Within one-shot HSE06 on r2SCAN+rVV10 orbitals and geometries, a free-standing rutile (P42/mnm) TiO2(110) slab with 6 cation layers (2×1 cell with bare faces: 1 Y substituted for Ti, 1 H_i, 38 Å² cell, dopant layer = outermost cation layer) (remark: not checked against measurements; the k-mesh can miss a band edge) is found to have an ionisation potential of the dopant-side surface of 7.07 eV and an ionization energy at the surface far from the dopants of 8.31 eV.

Within one-shot HSE06 on r2SCAN+rVV10 orbitals and geometries, an unsupported (0001) film of hexagonal (P-3m1) La2O3, 4 cation layers thick (indexed on a 3.9 × 3.9 × 6.1 Å cell, 2×2 supercell, 1 × (3 O replaced by 2 N) on each face per 53 Å² cell) (remark: this method missed its lab check; the k-mesh can miss a band edge) is found to have an IP (bulk VBM, average of both sides) of 6.09 eV.